Simulation summary

TiN/o-Hf₀.₅Zr₀.₅O₂/TiN stack in short circuit ((001)-oriented Pca2_1 film, N-terminated (111) electrodes), 8 cation planes thick, ordered alloy, rock-salt TiN strained to fit the film, abrupt single-domain model, polarization counted from cubic fluorite, with 1/2 O added for each outermost cation at its top interface, polarized toward the top interface, planes counted from the interface that the polarization points away from | r2SCAN+rVV10 (remark: not checked against measurements; an electrode reconstructed) | average Bader charge of the cations in cation plane 1 2.62 e | average Bader charge of the cations in cation plane 2 2.67 e | average Bader charge of the cations in cation plane 3 2.67 e | average Bader charge of the cations in cation plane 4 2.67 e | average Bader charge of the cations in cation plane 5 2.67 e | average Bader charge of the cations in cation plane 6 2.67 e